Simulation summary

Crystal & Symmetry & Method & Result \\
\hline
trigonal CoLiK$_2$Cl$_6$ & P$\bar{3}$m1 & r2SCAN+U+rVV10 & electron density-of-states effective mass 6.0 mₑ; electron effective density of states (Nc) at 300 K 3.7e+20 cm^-3; energy offset of the second conduction band from the first 0.22 eV; hole mass 1.7 mₑ; density of states effective mass of holes 1.7 mₑ; valence band effective density of states N$_v$ at 300 K 5.6e+19 cm^-3 \\
C6H14Cl2N8Sn & P21/c & r2SCAN+rVV10 & electron density-of-states effective mass 8.8 mₑ; electron effective density of states (Nc) at 300 K 6.6e+20 cm^-3; energy offset of the second conduction band from the first 0.00 eV; hole mass 6.4 mₑ; density of states effective mass of holes 12 mₑ; valence band effective density of states N$_v$ at 300 K 1e+21 cm^-3 \\
monoclinic RuCoBa$_2$O$_6$ & C2/m & r2SCAN+U & electron density-of-states effective mass 15 mₑ; electron effective density of states (Nc) at 300 K 1.4e+21 cm^-3; gap to the next-higher conduction band in the same spin channel 0.02 eV; hole mass 6.1 mₑ; density of states effective mass of holes 6.1 mₑ; valence band effective density of states N$_v$ at 300 K 3.8e+20 cm^-3 \\
rhombohedral TbNaSe$_2$ & R$\bar{3}$m & r2SCAN+rVV10 & electron density-of-states effective mass 1.3 mₑ; electron effective density of states (Nc) at 300 K 3.6e+19 cm^-3; energy offset of the second conduction band from the first 2.45 eV; hole mass 0.79 mₑ; density of states effective mass of holes 1.5 mₑ; valence band effective density of states N$_v$ at 300 K 4.6e+19 cm^-3 \\
tetragonal HgFr$_2$Cl$_2$F$_2$ & I4/mmm & r2SCAN+rVV10 & electron density-of-states effective mass 0.54 mₑ; electron effective density of states (Nc) at 300 K 1e+19 cm^-3; energy offset of the second conduction band from the first 3.44 eV; hole mass 2.6 mₑ; density of states effective mass of holes 4.4 mₑ; valence band effective density of states N$_v$ at 300 K 2.3e+20 cm^-3 \\
orthorhombic NH$_6$CuSe$_2$O$_6$Cl & Pnma & r²SCAN & electron density-of-states effective mass 17 mₑ; electron effective density of states (Nc) at 300 K 1.8e+21 cm^-3; gap to the next-higher conduction band in the same spin channel 0.00 eV; hole mass 3.0 mₑ; density of states effective mass of holes 6.9 mₑ; valence band effective density of states N$_v$ at 300 K 4.6e+20 cm^-3 \\
Ba16Re6O37 & C2/m & r²SCAN & electron density-of-states effective mass 1.7 mₑ; electron effective density of states (Nc) at 300 K 5.5e+19 cm^-3; energy offset of the second conduction band from the first 0.20 eV; hole mass 1.6 mₑ; density of states effective mass of holes 4.0 mₑ; valence band effective density of states N$_v$ at 300 K 2e+20 cm^-3 \\
monoclinic C$_{10}$H$_7$F$_3$N$_2$O$_2$ & P2$_1$ & r2SCAN+rVV10 & electron density-of-states effective mass 16 mₑ; electron effective density of states (Nc) at 300 K 1.6e+21 cm^-3; energy offset of the second conduction band from the first 0.00 eV; hole mass 4.8 mₑ; density of states effective mass of holes 5.5 mₑ; valence band effective density of states N$_v$ at 300 K 3.2e+20 cm^-3 \\